DFT results

Crystal & Symmetry & Method & Elastic constant C44 [GPa] & Poisson's ratio (Hill average) & Longitudinal speed of sound in a polycrystal [km/s] & Transverse speed of sound in a polycrystal [km/s] & Elastic Debye temperature [K] \\
\hline
Co2AsO6 & P-31m & PET-OMat-S (machine-learned potential) & 132.8 & 0.269 & 7.713 & 4.335 & 693.5 \\